Computed values

O_i defect in amorphous In-Ga-Zn oxide, cation ratio In:Ga:Zn = 3:1:1, site forming a peroxide in charge state 0, one O bonded to Ga (1.97 Å) and In (2.19 Å), the other to Zn (2.01 Å) and In (2.20 Å)
functional: HSE06
remark: a learned potential made the glass; not checked against measurements, and a related check on crystals missed; a single hole may be bound too weakly; one site in one model; a lower form of another sort isn't counted
effective Hubbard correlation energy U of the defect: -1.40 eV

Al3Sc (Pm-3m), In on Al's site, rich limits set by the pure elements or spontaneous vacancies, ignoring other compounds
functional: r2SCAN
remark: not checked against measurements
dissolution energy of In from bulk In (Al-rich): 0.41 eV
dissolution energy of In from bulk In (Sc-rich): -0.25 eV

(CH3)3CNH2(ads) → (CH3)3CNH(ads) + H(ads) on the Mo(110) surface
functional: harmonic transition-state theory on optB88-vdW//rev-vdW-DF2
remark: the same calculation in rev-vdW-DF2 missed its lab check on barriers
log10 of the rate constant of the forward reaction in s⁻¹ at 200 °C: 6.5
log10 of the rate constant of the forward reaction in s⁻¹ at 300 °C: 7.6
log10 of the rate constant of the forward reaction in s⁻¹ at 400 °C: 8.4
300 °C reverse rate constant per site at unit coverages, log10(k/s⁻¹): -0.3
log10 of the reaction probability per gas-surface collision at 300 °C: 0.0

a-InGaZnO4, O atom (neighbours Zn at 2.05 Å (which has 4 O), In at 2.14 Å (5 O), In at 2.17 Å (6 O), In at 2.43 Å (5 O); 2.58 Å from the defect) at an O vacancy (charge +1; the missing O was bonded to 1 In, 1 Ga and 1 Zn; nearest metals In at 1.9 Å, Zn at 2.1 Å, Ga at 2.3 Å, In at 3.0 Å and In at 3.4 Å)
functional: HSE06 on r2SCAN geometries
remark: not checked against measurements; a learned potential made the glass; it may ionize in a larger cell; this form is never the stable one in HSE06
¹⁷O isotropic hyperfine coupling constant: -59.6 MHz
smallest-magnitude principal value of the ¹⁷O hyperfine tensor: -49.3 MHz
principal ¹⁷O hyperfine coupling constant of intermediate magnitude: -49.9 MHz
largest-magnitude ¹⁷O A-tensor principal component: -79.7 MHz